First-principles data

DFT-PBEsol predicts that Li4Cu3 (I4/mmm, No. 139) has a calculated VBM–CBM gap of 0.00 eV. WC gives La2Mn3ZnSn4 (P-4m2) (remark: not the ground state; doubtful: it includes the strain energy of another functional's geometry) an enthalpy of formation of -0.25 eV atom⁻¹.